Computed values

Calculations on MoY<sub>3</sub>O<sub>6</sub> (R-3) (at 300 K) with r²SCAN+U yield a median mean free path Λ of thermal energy carriers of 110 nm, a median group velocity of heat-carrying phonons of 3.2 km/s and a thermal-conductivity-weighted median phonon lifetime of 30 ps.